Calculated properties

PET-MAD-S 1.6+D3(BJ) (machine-learned potential) predicts that indium gallium aluminum nitride (InGaAlN₃) (P3m1) (under an applied pressure of 5 GPa) has a volume of 12.0 Å3/atom.

HSE06 gives intermetallic Au₄AgIn (C2/m) (-1.6% axial strain in the [001] direction) a volume of 18.1 Å3/atom.

r2SCAN+SOC predicts that titanium niobium aluminum carbide (Ti₃Nb₃Al₂C₄) (P3̄m1) has a heat of formation of -0.80 eV atom⁻¹.

HSE06 gives CaMgS2 (P4/mmm) a heat of formation of -1.85 eV atom⁻¹.

PET-MAD-S 1.6 (machine-learned potential) predicts that Mg4Te3S (P-43m) has a lattice thermal conductivity at 300 K, averaged over x, y and z of 13.05 W/mK and an average κ_L at 300 K (isotopically pure) of 14.09 W/mK.

PBEsol predicts that intermetallic IrRhZnGa (F4̄3m) (+1.5% biaxial strain parallel to (110)) has a density of states within about 0.2 eV of the Fermi energy of 0.255 states/eV per atom, an average v_F of 8.779 10⁵ m/s, a strain energy of 6.997 meV per atom and an average in-plane stress (tensile positive) of 5.407 GPa.

PBEsol predicts that francium rubidium potassium hydride (Fr₂Rb₃KH₆) (Cm) has a G_Hill of 8.61 GPa, an E_Hill of 20.73 GPa, a highest Γ-point phonon frequency of the simulation cell of 729.7 1/cm, an excess enthalpy over a mechanical mixture of P3̄m1 FrK₂H₃ and P3̄m1 FrRb₂H₃ of 1.451 meV per atom, a ν (Hill average) of 0.204 and a speed of sound (longitudinal, polycrystalline) of 2.472 km/s.

r2SCAN+D3(BJ) predicts that potassium sodium magnesium arsenide (KNaMg₂As₂) (P4mm) (remark: doubtful: it includes the strain energy of another functional's geometry) has a heat of formation of -0.82 eV atom⁻¹.

PET-MAD-S 1.6+D3(BJ) (machine-learned potential) predicts that La4Se3SAt4 (Cm) has a volume of 38.0 Å3/atom.

PBE0 predicts that magnesium vanadium iodide (MgVI₄) (R3̄m) (uniaxial [112̄0] strain of +3.6%, laterally clamped) has a total magnetic moment per atom of 0.50 μB/atom.

r2SCAN+SOC gives La2PdIrGa4 (Amm2) a density of states within about 0.2 eV of the Fermi energy of 0.562 states/eV per atom.

r2SCAN predicts that Sn3CGe2 (I-4m2) has a heat of formation of 0.46 eV atom⁻¹.

r2SCAN gives L12 HfPt3 (Pm-3m) (-0.75% biaxial strain in the (001) plane) a density of states within about 0.2 eV of the Fermi energy of 0.056 states/eV per atom, a strain energy of 2.264 meV per atom and an average in-plane stress (tensile positive) of -3.050 GPa.

MACE-MPA-0 (machine-learned potential) predicts that titanium vanadium oxide (TiV₃O₆) (R3) has a bulk elastic modulus of 192 GPa.

r2SCAN predicts that KCaScF6 (P-6) has a heat of formation of -3.95 eV atom⁻¹.

HSE06+D3(BJ) gives Ag2Au2TeSe (Cmm2) (remark: doubtful: it includes the strain energy of another functional's geometry) a heat of formation of 0.01 eV atom⁻¹.

Experimentally, unstrained GaAs (phase not stated) has a band gap of 1.42 eV (298 K, direct, intrinsic). PBEsol predicts that SC16 gallium(III) arsenide (Pa3̄) (+1% axial strain in the [001] direction) has a theoretical band gap of 0.00 eV.

HSE06 gives scandium bismuth sulfide (ScBiS₂) (C2/c) (-2.4% axial strain in the [010] direction) a volume of 24.3 Å3/atom.

GW (G0W0@r2SCAN) gives Hg₄Br₃Cl₃I₂ (Fmm2) a theoretical band gap of 2.54 eV.

HSE06 gives ScHfS (P4/nmm) a density of states within about 0.2 eV of the Fermi energy of 0.531 states/eV per atom.

r2SCAN gives Ba₂H₂O₂ClBr (P3m1) (remark: without LO-TO splitting) a highest Γ-point phonon frequency of 3766 1/cm.

LDA predicts that intermetallic HfMn₃CuZn (R3m) has a density of states within about 0.2 eV of the Fermi energy of 0.955 states/eV per atom.

SevenNet-0 (machine-learned potential) gives intermetallic Co₂Ni₃Ru₃ (Immm) a volume of 12.0 Å3/atom.

HISS gives intermetallic Zr₃Sc₃Ru₂Pt₄ (I4/mmm) a density of states within about 0.4 eV of the Fermi energy of 0.432 states/eV per atom.